Formula	System	Functional	Remark	Computed band gap of the undoped host [eV]
3C-SiC (F-43m) with P on 1.56% of the C sites (7.6×10²⁰ cm⁻³)	periodic array of neutral dopants, at the undoped r2SCAN lattice, no spin-orbit coupling	LAK on r²SCAN geometries	not checked against measurements	2.134